- tetragonal La₂Se₄Sr (I4̄2d, no. 122): r2SCAN+rVV10 (remark: without LO-TO splitting) highest-frequency Γ mode without LO–TO splitting 175 cm-1